Computed values

## GaF₃(01-12) surface at its five-coordinated site, reaction Ga* + 3 F* + 3 HNMe2(g) → Ga vacancy + Ga(NMe2)3(g) + 3 HF(g) at a top Ga atom (originally bonded to 5 F), surface unit cell of 2.01 nm²
ωB97M-V//r²SCAN+rVV10 results
remark: r2SCAN+rVV10 missed its lab check on which materials etch
overall ΔE per removed atom: 5.96 eV